Calculated properties

Within DFT (PBEsol), ZrCd in P4/nmm, no. 129 (crystal structure from r2SCAN) is found to have a specific Sharvin conductance, (001) plane of 0.369 ×10¹⁵ S/m², a specific Sharvin conductance, (100) plane of 0.607 ×10¹⁵ S/m², a specific Sharvin conductance, (110) plane of 0.636 ×10¹⁵ S/m², a specific Sharvin conductance, (101) plane of 0.597 ×10¹⁵ S/m² and a specific Sharvin conductance, (111) plane of 0.633 ×10¹⁵ S/m².